Formula & System & Functional & Remark & Barrier height referenced to the adsorbed state [eV] & Energy of the transition state above the separated reactants [eV] & Reverse barrier from the adsorbed products [eV] & Maximum uphill energy along the full pathway through desorption, from any state to any later one [eV] \\
\hline
α-cristobalite SiO$_{2}$(101) with single silanols (one OH per surface Si) at 4.9 per nm² & reaction Ni(CO)4 → Ni(CO)3* + CO (neutral ligand's displacement), cell cross-section 1.63 nm² parallel to the surface & r2SCAN+rVV10 & not checked against measurements & 1.30 & 0.80 & 0.14 & 1.36 \\